Task: estimate the DFT (PBEsol) result for tetragonal ordered In0.5Al0.5Pb (P4/mmm).
Answer: compression modulus 46 GPa

Task: estimate the DFT (PBEsol) result for orthorhombic ordered In0.2Al0.8Sb (Imm2) (+1.5% biaxial strain parallel to (001)) (remark: doubtful).
Answer: static relative permittivity 15